Computed values

With HSE06, we obtain for the Ca-Cu-In compound Ca2Cu2In (Immm) a formation enthalpy of -0.29 eV per atom.